Within harmonic transition-state theory on r²SCAN+rVV10//rev-vdW-DF2, the reaction cyclo[CH2CH2CH2CH2CH2CH]* → cyclo[CH2CH2CH2CH2CHCH]* + H* on Si-terminated C54-TiSi2(111) (remark: the same calculation in rev-vdW-DF2 missed its lab check on barriers) is found to have a log10(k1/s⁻¹), forward step, T = 200 °C of -1.9, a log10(k1/s⁻¹), forward step, T = 300 °C of 0.6, a log10(k1/s⁻¹), forward step, T = 400 °C of 2.4 and a log₁₀(k_−1/s⁻¹), reverse step, per site with θ = 1 for each reacting adsorbate, T = 300 °C of 3.8. The reaction Hf(NMe2)4 → HfC8H24N4(H)* (in which the surface's O-H bond parts, with what it took from the surface in brackets; Hf(NMe2)4 = tetrakis(dimethylamido)hafnium) at a full inhibitor layer of (diethylamino)trimethylsilane (bound by SiMe3(NEt2) + H* → SiC3H9* + C4H11N; 2.5 per nm²), less one molecule per cell, on a-HfO2 slab with 6.7 surface OH per nm² (in-plane cell area 1.19 nm², pressure of the gas 10 Pa) was studied in transition-state theory on rev-vdW-DF2//r²SCAN+rVV10 (remark: not checked against measurements; a product has no bond to the surface, and might desorb; one patch of a glass that a learned potential made; the product can fall back, so it assumes a further step that takes 1 s; with estimated vibrations), where its log10 of the net rate per site in s⁻¹ at 150 °C, for this reaction in the absence of competing ones equals -14.9, its log10 of the net rate per site in s⁻¹ at 250 °C, for this reaction in the absence of competing ones equals -16.0 and its log10 of the net rate per site in s⁻¹ at 350 °C, for this reaction in the absence of competing ones equals -16.8. An O atom (bonded to 2 In and 1 Ga; 3.82 Å from the defect) at interstitial H (charge -1; as a hydroxyl; nearest metals Zn at 2.3 Å, Zn at 2.6 Å, In at 2.9 Å, In at 3.0 Å and In at 3.3 Å) in amorphous InGaZnO4 of low density (5.24 g/cm³) was studied in r2SCAN (remark: such values missed their lab check; a learned potential made the glass; metals trap two of the electrons, and in HSE06 such forms are almost never as stable as charge +1), where its C_Q (e²qQ/h) of ¹⁷O equals 4.25 MHz and its electric-field-gradient (EFG) asymmetry η equals 0.67. Within HSE06, an As interstitial in GaAs (gallium monoarsenide) (charge 0, spin 1/2, about Cs symmetry, nucleus: Ga with 4 As at 2.35 to 2.50 Å, 2.35 Å from the atom with the most spin) (remark: the isotropic part lacks core polarization) is found to have an isotropic hf interaction constant a of ⁶⁹Ga of -48.7 MHz and a ⁶⁹Ga anisotropic hyperfine parameter b (A∥ = a + 2b) of -1.82 MHz. Within HSE06 ΔSCF on r²SCAN+rVV10 geometries, a C atom (in C3H6O; bonded to 3 H and C; 0.3 Å above the adsorbate-free surface's top heavy atom) of reacted acetone (inserted into a surface Si-O bond) on dried a-SiO2 slab with a free OH coverage of 1.4 nm⁻² and strained Si exposed at the surface (at a coverage of 0.69/nm²) (remark: not checked against measurements; one small patch, and a learned potential made the glass; the surface is metastable, as it has a lower form; other products may be lower) is found to have a core-level C 1s binding-energy shift (relative to C bonded to 3 H and C in gaseous acetone) of -0.97 eV. Within r²SCAN+rVV10//rev-vdW-DF2, the reaction PhEt* + O* → cyclo[C(CHCH3)CHCHCHCHCH]* + OH* on Mo(111) (PhEt: ethylbenzene) (remark: the same calculation in rev-vdW-DF2 missed its lab check) is found to have an E_act vs. separately adsorbed reactants of 0.75 eV. Within unimolecular rate theory on PBE0-D3(BJ), gaseous CH3C(CH2)CCH (partial pressure 10 Pa in 100 Pa of N2) (remark: the same calculation in ωB97M-V missed its lab check on main-group rates; faster routes may be missing) is found to have an upper-limit log10 k_tot (k_tot in s⁻¹), single-step unimolecular dissociation, all channels, 100 °C of -31.8, an upper-limit log10 k_tot (k_tot in s⁻¹), single-step unimolecular dissociation, all channels, 200 °C of -21.1, an upper-limit log10 k_tot (k_tot in s⁻¹), single-step unimolecular dissociation, all channels, 300 °C of -14.1, an upper-limit log10 k_tot (k_tot in s⁻¹), single-step unimolecular dissociation, all channels, 400 °C of -9.2 and a lower bound on decomposition temperature T_dec, defined by a total one-step unimolecular rate of 0.01 s⁻¹ of 635 °C. Within scalar-relativistic MP2, a pair of neutral Cu and Ga atoms in vacuum (lowest state found, E(AB) − E(A) − E(B)) (remark: not checked against measurements; less sure, as one determinant describes the pair poorly) is found to have an interaction energy ΔE_int at 0.7 Å of 453.8 eV, an interaction energy ΔE_int at 0.9 Å of 164.0 eV and an interaction energy ΔE_int at 1 Å of 97.73 eV.